formula	symmetry	system	theory	remark	result
the gas-phase reaction Fe(CO)4(SMe2) → Fe(CO)3(SMe2) + CO	-	-	a collision-limit estimate on r2SCAN-D4//PBE0-D3(BJ)	not checked against measurements; a ground state's spin is unsure	log10 of an upper bound on the high-pressure rate constant in s⁻¹ at 200 °C 1.7; log10 of an upper bound on the high-pressure rate constant in s⁻¹ at 300 °C 4.9; log10 of an upper bound on the high-pressure rate constant in s⁻¹ at 400 °C 7.1
nitrogen incorporated in place of oxygen in a low-density amorphous InGaZnO$_4$ network (mass density 5.24 g/cm³)	-	at an O site with original bond lengths of 1.81 and 1.85 Å (Ga–O) and 2.01 Å (Zn–O), E$_F$ at the CBM, relative to ½N$_2$ and ½O$_2$	HISS	a learned potential made the glass; not checked against measurements, and a related check on crystals missed; a single hole may be bound too weakly; one site in one model; may include the glass's own relaxation	E$_{form}$, charge state 0 4.67 eV
alpha-Al$_2$O$_3$ (0001) bearing 15.3 bridging OH per nm², with 10.2 OH per nm² replaced by F	-	reaction OH(surface) + HF(g) → F(surface) + H2O(g), 1.37 nm² surface cell	RPBE//r2SCAN+rVV10	not checked against measurements	ΔE$_r$ averaged over coverage from 0 to this value -0.65 eV; average reaction energy from 5.1 per nm² to this coverage -0.50 eV
InAs:Se (F-43m, [Se] = 1.1×10²¹ cm⁻³, 6.25% of the As sublattice)	-	ordered neutral dopants, r2SCAN+rVV10 lattice parameters of the pristine host, spin-orbit coupling neglected	HSE06 on r2SCAN geometries	this method missed its lab check	calculated dopant-induced band-gap change ΔE$_g$ between host-derived band edges -0.049 eV
W occupying Si sites at the coincidence-lattice interface of tetragonal WSi$_2$(110) against Ta-terminated TaN(0001) (WC structure)	-	substituting on the most open Si site, one antisite atom per 0.71 nm², matched at 4:9 surface cells, rotated by 0.2°, TaN strained by 3.1% and 2.3%	r²SCAN	not checked against measurements; an idealized interface, with no sites tried inside the TaN	ΔE$_{seg}$ from a substitutional site in bulk WSi$_2$ (negative = attractive) -3.03 eV
reaction AlCl* → Al* + Cl* on Al-terminated θ-CuAl2(001)	-	-	RPBE//rev-vdW-DF2	-	E$_{TS}$ − E$_{IS}$, with the adsorbed reactant as initial state 0.10 eV; saddle-point energy with respect to the gaseous reactant -1.23 eV
SiO$_2$/GaN(1$\bar{1}$00)	-	O atom (bonded to 2 Si at 1.59 to 1.60 Å with an angle of 148°; 5.6 Å into the amorphous SiO2 from the interface) in a stack	HSE	one small model of the interface	q$_{IAO}$(O) in the ground state -0.92 e
gaseous Mo(NtBu)Cl2⁻	-	doublet, anion of: (tert-butylimido)dichloromolybdenum	B2GP-PLYP-D3(BJ)//ωB97X-D3(BJ)	a ground state's spin is unsure	electronic energy of the quartet relative to the doublet 0.21 eV
O atom adsorbed on Rh(111) at an O precoverage of 5.1 nm⁻²	-	surface cell area 1.57 nm²	r2SCAN+rVV10//rev-vdW-DF2	the same calculation in rev-vdW-DF2 missed its lab check on clean surfaces; the slab's lower magnetic state isn't used	formation energy ΔE$_f$ with respect to gaseous H$_2$O and H$_2$ 0.70 eV
β-Si$_3$N$_4$(0001) termination carrying 6.0 NH$_2$ + 6.0 NH per nm²	-	N atom (in CH5GaN; bonded to 2 H and Ga; accepting 2 H bonds from N, donating an H bond to N) of the adsorbed product of the step N-GaMe2* + NH3 → N-GaMe(NH2)* + CH4 (earlier: GaMe3 binds at N-H and loses Me as CH4), adsorbed at a surface density of 0.67 × 10¹⁴ per cm²	HSE06 ΔSCF on r2SCAN+rVV10 geometries	not checked against measurements; the product may have lower forms	N 1s chemical shift referenced to the nitrogen atom bonded to 3 H in the free NH$_3$ molecule -4.29 eV
rock-salt titanium nitride	Fm$\bar{3}$m, No. 225	diffusion of Ti-site Sn via Ti vacancies, path: the lowest for long-range travel	RPBE	not checked against measurements	migration barrier E$_m$ 3.49 eV
isolated neutral Co–Rh atom pair	-	spin treatment: unrestricted, state: lowest found	scalar-relativistic r2SCAN	-	⟨S²⟩ at 0.7 Å 2.07; ⟨S²⟩ at 0.8 Å 2.13; ⟨S²⟩ at 0.9 Å 2.20; ⟨S²⟩ at 1 Å 2.25; ⟨S²⟩ at 1.1 Å 2.27; ⟨S²⟩ at 1.2 Å 2.24